DFT results

Zr6RuSi2 (P-62m) by DFT-HSE06 => computed band gap 0.00 eV
(110) Mg3PdZn surface (C2/m), 8.7 Å film by DFT-HSE06 => computed band gap 0.00 eV
Fe4Pt2Pd2Ni, slab cut parallel to the (100) plane, about 11 Å thick (on the ordered crystal's own axes), with Ag for the outermost Pd by DFT-HSE06 => computed band gap 0.00 eV
(110) HgSe surface (Pmn21), 7.8 Å film by DFT-HSE06 => computed band gap 1.52 eV; vs experiment: bulk HgSe (F-43m): band gap 0.0 eV (zero-gap material)
LaSc5Al4 (P4/mmm) by DFT-HSE06 => computed band gap 0.00 eV
(10-11) Ir4Rh surface (R-3m), 9.3 Å film by HSE12s => computed band gap 0.00 eV
ScFe4P2 (P42/mnm) by PBEsol+DMFT => computed band gap 0.00 eV
Ni2AlSi3 (C2221) by HSEsol+SOC => computed band gap 0.00 eV
LaLuO2Te (I4mm) by DFT-HSE06 => computed band gap 2.07 eV
Mg2Zn3Al2 (C2/m) by DFT-PBEsol => computed band gap 0.00 eV
V2CdBr6 (C2/m), two-dimensional (2D) nanosheet, 2 layers by r²SCAN+D3(BJ)-ATM (remark: not the ground state) => computed band gap 2.08 eV
(110) Ti3Cu2Ga surface (P4/mmm), 5.9 Å film by DFT-HSE06 => computed band gap 0.00 eV
(110) Ag2SiAs2 surface (I-42d), 7.2 Å film by DFT-HSE06 => computed band gap 1.46 eV
NaZnAsO4 (I-4) by DFT-HSE06 => computed band gap 4.91 eV
HfIr2In (I4/mmm), (100) surface, 8.6 Å film by DFT-PBEsol => computed band gap 0.00 eV
Hf4Pd2Ag3Au3 (I4mm) by DFT-PBEsol => computed band gap 0.00 eV
InGaAlSb3 (Amm2), (110) surface, 8.2 Å film by DFT-HSE06 => computed band gap 0.00 eV
PdAu2Sn6, (100) film, about 10 Å thick (on the ordered crystal's own axes), with In for the outermost Sn by DFT-HSE06 => computed band gap 0.00 eV
MgNi2Si2, slab cut parallel to the (100) plane, about 11 Å thick (on the ordered crystal's own axes), with In for the outermost Mg by DFT-r2SCAN => computed band gap 0.00 eV
CaPd2Sn, slab cut parallel to the (100) plane, about 8 Å thick (on the ordered crystal's own axes), with Ge for the outermost Sn by DFT-HSE06 => computed band gap 0.00 eV
(100) ZrRhAg2 surface (I4/mmm), 3.8 Å film by DFT-PBEsol => computed band gap 0.00 eV
(001) Ba2ScO4 surface (I4/mmm), 13.2 Å film by DFT-HSE06 => computed band gap 0.00 eV
AgCuAu2Sn2 (Cmme), (110) surface, 10.6 Å film by DFT-r2SCAN => computed band gap 0.00 eV
ZnWO4, slab cut parallel to the (001) plane, about 8 Å thick ({101} on the underlying tetragonal axes), with Se for the outermost O by DFT-HSE06 => computed band gap 0.69 eV